formula, system, method, remark, change in adsorption energy relative to the clean surface (positive = weaker binding) [eV]
MoCp2Cl2 adsorbed on Mo(110) precovered with 24.0 B per nm², supercell area of 1.75 nm², r2SCAN+rVV10//rev-vdW-DF2, the same calculation in rev-vdW-DF2 missed its lab check on clean surfaces; an adsorbed state may be short-lived; it may split as it lands; the search may have missed a lower arrangement of the layer; the clean surface was searched harder than the layer; it binds differently on the clean surface, 1.49
OH adsorbed on Rh(111) precovered with 1.9 (EtCp) per nm², 1.57 nm² cell, r2SCAN+rVV10//rev-vdW-DF2, the same calculation in rev-vdW-DF2 missed its lab check on clean surfaces; the slab's lower magnetic state isn't used; the clean surface's cell may differ in width, 0.02
"adsorbed CH₃ on Ru(101̄5) bearing 1.2 preadsorbed 2,3-dimethylbutadiene (dmbd) molecules per nm²", "1.69 nm² cell, dmbd: 2,3-dimethylbutadiene", RPBE//rev-vdW-DF2, the same calculation in rev-vdW-DF2 missed its lab check on clean surfaces; the clean surface's cell may differ in width, 0.03
Ir(MeCp) adsorbed on Ir(111) precovered with 3.7 N per nm², supercell area of 1.61 nm², optB88-vdW//rev-vdW-DF2, the same calculation in rev-vdW-DF2 missed its lab check on clean surfaces; the clean surface's cell may differ in width, 0.04